Calculated properties

| crystal | symmetry | case | theory | remark | result |
|---|---|---|---|---|---|
| bare Mo(110) | - | reaction ZnEt2 → ZnC2H5* + C2H5* (ZnEt2 = diethylzinc), 1.12 nm² cell | RPBE//r2SCAN+rVV10 | not checked against measurements | reaction energy to the adsorbed products, relative to the separated reactants -1.14 eV |
| single gas-phase pair of neutral He and Br atoms | - | lowest-energy state found, with respect to the isolated atoms | scalar-relativistic ωB97M-V | not checked against measurements | pair interaction energy at an interatomic distance of 0.07 Å 8452.5 eV; pair interaction energy at an interatomic distance of 0.1 Å 4952.5 eV; pair interaction energy at an interatomic distance of 0.125 Å 3448.9 eV; pair interaction energy at an interatomic distance of 0.15 Å 2505.4 eV; pair interaction energy at an interatomic distance of 0.2 Å 1432.7 eV; pair interaction energy at an interatomic distance of 0.25 Å 891.1 eV |
| amorphous InGaZnO4 of low density (5.53 g/cm³) | - | O atom (bonded to 1 In, 2 Ga and 1 Zn at 1.89 to 2.24 Å), defect-free, quenched sample 8 | HSE06 on r2SCAN geometries | such values missed their lab check; a learned potential made the glass | C_Q(¹⁷O) -3.34 MHz |
| gas-phase dissociation CH2C≡CH⁺ → CH2C + CH⁺ | - | parent molecule: propargyl radical | ωB97M-V//ωB97X-D3(BJ) | not checked against measurements | D(0 K) 8.68 eV |
| the reaction Al(CH2CHCH2)I* → Al(CH2CHCH2)* + I* on Al/Rh-terminated RhAl(110) | - | - | r2SCAN+rVV10//rev-vdW-DF2 | the same calculation in rev-vdW-DF2 missed its lab check; DFT didn't follow the whole path | energy barrier for the surface reaction from the adsorbed initial state 0.09 eV |
| gas-phase dissociative electron attachment e⁻ + HfCp(NMe2)2 → HfCp(NMe2) + NMe2⁻ | - | - | PBE0-D3(BJ)//ωB97X-D3(BJ) | not checked against measurements | thermochemical reaction threshold ΔE(0 K) 3.50 eV |
| Zr5Pt3 | P63/mcm | crystal structure from r2SCAN | r2SCAN + Boltzmann transport with a constant relaxation time | this method missed its lab check on Hall coefficients for a constant mean free path; may not be converged; so anisotropic that a polycrystal's value can lie far from the mean | weak-field ordinary Hall coefficient at 295 K with the magnetic field along the a axis 0.554 ×10⁻¹⁰ m³/C; ordinary weak-field Hall coefficient at 295 K with the field along the c axis (negative for electron-like carriers) 5.45 ×10⁻¹⁰ m³/C; ordinary RH at 295 K (low-field limit, directional average, negative if electron-like) 2.19 ×10⁻¹⁰ m³/C |
| amorphous InGaO_x (In/Ga = 1/1) | - | O atom (bonded to 2 In and 1 Ga; 2.67 Å from the defect) at interstitial H (charge +1; as a hydroxyl; nearest metals Ga at 2.4 Å, In at 2.6 Å, In at 2.6 Å, In at 2.9 Å and In at 3.2 Å) | DFT-r2SCAN | such values missed their lab check; a learned potential made the glass | C_Q(¹⁷O) 6.29 MHz; asymmetry parameter η of the electric field gradient tensor 0.47 |
| α-cristobalite SiO2(101) with 4.9 Si-H per nm² | - | etch step (*O)3SiH + H2O(g) → (*O)3Si(OH) + H2(g) (H2O replacing H), in-plane cell area of 1.63 nm² | transition-state theory on HSE06-D3(BJ)//r2SCAN+rVV10 | r2SCAN+rVV10 missed its lab check on barriers | log10 of the reaction rate per free site in s⁻¹ from the gas phase at 1 Torr and 25 °C -21.4; log10 of the reaction rate per free site in s⁻¹ from the gas phase at 1 Torr and 250 °C -11.3; log10 of the reaction rate per free site in s⁻¹ from the gas phase at 1 Torr and 600 °C -5.8; log₁₀[k(25 °C)/s⁻¹] for reaction from the adsorbed complex -14.7; log₁₀[k(250 °C)/s⁻¹] for reaction from the adsorbed complex -3.7 |
| gas-phase reaction GeCl3(OiPr) → GeCl3(OH) + propene | - | - | PBE0-D3(BJ) | - | absolute wavenumber of the transition state's imaginary normal mode 1243 cm⁻¹; interatomic distance between carbon and hydrogen in the transition state, for the bond that breaks 1.242 Å; interatomic distance between oxygen and carbon in the transition state, for the bond that breaks 2.183 Å; dTS(O-H), forming bond 1.458 Å |
| gas-phase dissociative electron attachment e⁻ + PhCOOH → C7H5O (SMILES O=[C]c1ccccc1) + OH⁻ | - | parent molecule: benzoic acid | CCSD(T)//ωB97X-D3(BJ) | not checked against measurements | thermochemical reaction threshold ΔE(0 K) 2.87 eV |
| Si(100)-(2×1):H with one H per dimer atom | - | reaction MoOF4 → MoOF4* (in which the surface's Si-H bond parts), supercell area of 1.18 nm² | r2SCAN+rVV10 | this method missed its lab check on barriers; a higher saddle may lie on the way; a spin crossing wasn't calculated; its electronic state is in doubt; the path was followed in a higher electronic state | ΔETS (vs. separated reactants) 0.81 eV |
| gas-phase reaction AgCl(PH3) → AgCl + PH3 | - | - | a collision-limit estimate on ωB97M-V//PBE0-D3(BJ) | not checked against measurements | log10 of the upper limit to the high-pressure-limit rate constant (s⁻¹) at 200 °C 3.9; log10 of the upper limit to the high-pressure-limit rate constant (s⁻¹) at 300 °C 6.2; log10 of the upper limit to the high-pressure-limit rate constant (s⁻¹) at 400 °C 7.9 |
| single Ca atom on unsupported graphene with a six-carbon hole (one ring) functionalized with H, one per rim atom on all 6 rim atoms | - | at its final position after adsorption | r2SCAN+rVV10 | this method missed its lab check | normal distance to the central plane of the 2D layer 2.13 Å |
| noncentrosymmetric orthorhombic Pca2₁ polymorph of Hf0.5Zr0.5O2 | - | (011)-oriented film at +1% biaxial strain, single Hf16Zr16O64 special quasirandom structure | r2SCAN+rVV10 | - | ρ 8.174 g/cm^3; effective polar vibrational mode frequency 300 cm⁻¹ |
| gaseous BFCl2 | - | name: dichlorofluoroborane | ωB97M-V//ωB97X-D3(BJ) | - | change in cation energy upon geometry optimization from the neutral structure -0.39 eV |
| amorphous mixed oxide of indium, gallium and zinc in the atomic proportions 1:1:4 | - | Ga atom (bonded to 4 O at 1.83 to 1.87 Å), quenched structure 2, no defects | LAK on r2SCAN geometries | such values missed their lab check; a learned potential made the glass | ⁷¹Ga quadrupolar coupling constant C_Q 14.7 MHz |
| the gas-phase reaction cyclo[C(CH2CH3)(SiCl3)CHCHCHCH] → cyclo[C(SiCl3)CHCHCHCH] + C2H5 | - | - | r2SCAN-D4//PBE0-D3(BJ) | - | enthalpy of reaction at 298 K 256.7 kJ mol⁻¹ |
| the gas-phase abstraction Zn(C2H5)2 + OH → Zn(CH3CH)(C2H5) + H2O | - | - | PBE0-D3(BJ)//ωB97X-D3(BJ) | - | ΔH_rxn at 298 K -94.7 kJ mol⁻¹ |
| CH2NC(ads) → CH2(ads) + CN(ads) on mixed-terminated (Al/Ir) IrAl(110) | - | - | rev-vdW-DF2 | this method missed its lab check | energy barrier for the surface reaction from the adsorbed initial state 0.46 eV |
| reaction Ru(EtCp)(dmpd)(g) + 19 O2(g) → Ru(s) + 14 CO2(g) + 10 H2O(g) | - | dmpd: 2,4-dimethylpentadienyl | r2SCAN+rVV10//rev-vdW-DF2 | this method missed its lab check, putting depositions too far uphill | ΔE_rxn (electronic) -77.64 eV; Gibbs reaction energy at 200 °C, all gases at 1 bar each -79.61 eV; Gibbs reaction energy at 300 °C, all gases at 1 bar each -80.11 eV; Gibbs reaction energy at 400 °C, all gases at 1 bar each -80.63 eV |
| hydroxylated (0001) slab of wurtzite ZnO (bridging OH: 5.6 nm⁻²) | - | Al atom (in AlCl2; bonded to 2 Cl, and to 2 O of the surface) of the adsorbed product of the step O-H* + AlCl3 → O-AlCl2* + HCl, adsorbed at an areal density of 0.92/nm² | HSE06 ΔSCF on r2SCAN+rVV10 geometries | not checked against measurements; the slab has an unscreened polarization field; the product may have lower forms | aluminum 2p3/2 core-electron binding energy shift (ΔCEBE) from Al bonded to 3 Cl in gaseous AlCl3 -5.21 eV |
| amorphous InGaO_x (In/Ga = 1/5) | - | O atom (bonded to 1 In and 2 Ga; 3.58 Å from the defect) at interstitial H (charge -1; as a hydroxyl; nearest metals Ga at 2.3 Å, Ga at 2.4 Å, In at 2.6 Å, Ga at 2.8 Å and Ga at 3.0 Å) | DFT-r2SCAN | such values missed their lab check; a learned potential made the glass; metals trap two of the electrons, and in HSE06 such forms are almost never as stable as charge +1 | C_Q(¹⁷O) 3.74 MHz; asymmetry parameter η of the electric field gradient tensor 0.79 |
| the aqueous cleavage of the Si-N bond of Si(NH2)2-NH in the ring Si(NH2)2NH(SiH2NH)2 (a cluster model of silicon nitride) by water | - | 3 further explicit waters, in pure water, associative path | ωB97M-V/SMD//B3LYP-D4 | this method missed its lab check | ΔEel(separated reactants → product complex) -108.3 kJ mol⁻¹ |